- amorphous mixed oxide of indium, gallium and zinc in the atomic proportions 2:1:1, O atom (bonded to 3 In; 2.81 Å from the defect) at an O vacancy holding one H (charge +1; as H on metal; the missing O was bonded to 3 In and 1 Zn; nearest metals In at 2.0 Å, Zn at 2.0 Å, In at 2.3 Å, In at 2.4 Å and Ga at 3.2 Å): LAK on r²SCAN geometries (remark: such values missed their lab check; a learned potential made the glass) ¹⁷O C_Q 4.80 MHz
- amorphous In-Zn-O with In:Zn = 1:2, O atom (bonded to 4 In; 3.10 Å from the defect) at an O vacancy holding one H (charge -1; as H on metal; the missing O was bonded to 3 In and 1 Zn; nearest metals In at 2.2 Å, In at 2.2 Å, Zn at 2.3 Å, In at 2.3 Å and In at 3.1 Å): r²SCAN (remark: such values missed their lab check; a learned potential made the glass; it may ionize in a larger cell; metals trap two of the electrons, and in HSE06 such forms are almost never as stable as charge +1) ¹⁷O C_Q 4.63 MHz, EFG asymmetry parameter η 0.23
- amorphous In-Ga-O with In:Ga = 3:1, O atom (bonded to 4 In; 3.24 Å from the defect) at interstitial H (charge -1; as H on metal; nearest metals In at 1.8 Å, In at 2.0 Å, Ga at 2.9 Å, In at 3.1 Å and In at 3.3 Å): HSE06 on r²SCAN geometries (remark: such values missed their lab check; a learned potential made the glass; usually not the lowest form at this charge) ¹⁷O C_Q -1.01 MHz
- amorphous In-Zn-O with In:Zn = 1:1, O atom (bonded to 4 In; 3.98 Å from the defect) at an O vacancy (charge 0; the missing O was bonded to 1 In and 3 Zn; nearest metals In at 1.9 Å, Zn at 2.0 Å, Zn at 2.3 Å, Zn at 2.4 Å and In at 2.9 Å): HSE06 on r²SCAN geometries (remark: such values missed their lab check; a learned potential made the glass; it may ionize in a larger cell) ¹⁷O C_Q 2.57 MHz
- amorphous In-Ga-Zn oxide (In:Ga:Zn = 10:1:1), O atom (bonded to 3 In and 1 Ga; 3.02 Å from the defect) at an O vacancy (charge 0; the missing O was bonded to 2 In, 1 Ga and 1 Zn; nearest metals In at 1.4 Å, Ga at 1.7 Å, In at 2.5 Å, Zn at 2.6 Å and In at 3.5 Å): HSE06 on r²SCAN geometries (remark: such values missed their lab check; a learned potential made the glass) ¹⁷O C_Q -1.77 MHz
- amorphous mixed oxide of indium, gallium and zinc in the atomic proportions 5:1:6, O atom (bonded to 2 In and 2 Zn; 3.67 Å from the defect) at interstitial H (charge -1; as a hydroxyl; nearest metals Zn at 2.3 Å, Zn at 2.4 Å, Zn at 2.5 Å, In at 2.9 Å and Zn at 2.9 Å): HSE06 on r²SCAN geometries (remark: such values missed their lab check; a learned potential made the glass; it may ionize in a larger cell; metals trap two of the electrons, and in HSE06 such forms are almost never as stable as charge +1; includes a lasting rearrangement of the glass) ¹⁷O C_Q -1.78 MHz
- amorphous Ga-Zn oxide (Ga:Zn = 1:2), O atom (bonded to 1 Ga and 3 Zn; 2.89 Å from the defect) at interstitial H (charge -1; as H on metal; nearest metals Ga at 1.5 Å, Ga at 2.6 Å, Zn at 2.9 Å, Zn at 3.0 Å and Ga at 3.1 Å): LAK on r²SCAN geometries (remark: such values missed their lab check; a learned potential made the glass; usually not the lowest form at this charge; includes a lasting rearrangement of the glass) ¹⁷O C_Q 4.44 MHz
- amorphous In-Zn-O with In:Zn = 5:1, O atom (bonded to 3 In and 1 Zn; 3.75 Å from the defect) at an O vacancy holding one H (charge +1; as H on metal; the missing O was bonded to 3 In and 1 Zn; nearest metals In at 2.1 Å, In at 2.2 Å, In at 2.6 Å, Zn at 3.3 Å and In at 3.4 Å): HSE06 on r²SCAN geometries (remark: such values missed their lab check; a learned potential made the glass) ¹⁷O C_Q 2.67 MHz
- amorphous In-Ga-O with In:Ga = 2:1, O atom (bonded to 2 In and 1 Ga; to 3 In and 1 Ga without the defect; 1.57 Å from the defect) at an O vacancy holding two H (charge +2; as one H on metal and a hydroxyl; the missing O was bonded to 2 In and 2 Ga; nearest metals Ga at 1.8 Å, Ga at 1.9 Å, In at 2.7 Å, In at 3.2 Å and Ga at 3.5 Å): r²SCAN (remark: such values missed their lab check; a learned potential made the glass; includes a lasting rearrangement of the glass) ¹⁷O C_Q 3.28 MHz, EFG asymmetry parameter η 0.49
- amorphous In-Ga-O with In:Ga = 1:2, O atom (bonded to 1 In and 2 Ga; 3.76 Å from the defect) at an O vacancy holding one H (charge -1; as H on metal; the missing O was bonded to 2 In and 2 Ga; nearest metals In at 1.8 Å, Ga at 2.0 Å, In at 2.1 Å, Ga at 2.5 Å and Ga at 3.7 Å): r²SCAN (remark: such values missed their lab check; a learned potential made the glass; metals trap two of the electrons, and in HSE06 such forms are almost never as stable as charge +1) ¹⁷O C_Q 5.27 MHz, EFG asymmetry parameter η 0.43
- amorphous In-Zn oxide (In:Zn = 2:1), O atom (bonded to 3 In; to 3 In and 1 Zn without the defect; 2.61 Å from the defect) at an O vacancy holding two H (charge +2; as one H on metal and a hydroxyl; the missing O was bonded to 4 In; nearest metals In at 2.1 Å, In at 2.3 Å, In at 2.3 Å, In at 2.7 Å and Zn at 3.7 Å): HSE06 on r²SCAN geometries (remark: such values missed their lab check; a learned potential made the glass) ¹⁷O C_Q 4.95 MHz
- amorphous mixed oxide of indium, gallium and zinc in the atomic proportions 4:1:1, O atom (bonded to 2 In and 1 Ga; 3.72 Å from the defect) at an O vacancy (charge 0; the missing O was bonded to 4 In; nearest metals In at 1.8 Å, In at 2.0 Å, In at 2.4 Å, In at 2.7 Å and In at 3.6 Å): HSE06 on r²SCAN geometries (remark: such values missed their lab check; a learned potential made the glass; it may ionize in a larger cell) ¹⁷O C_Q 5.75 MHz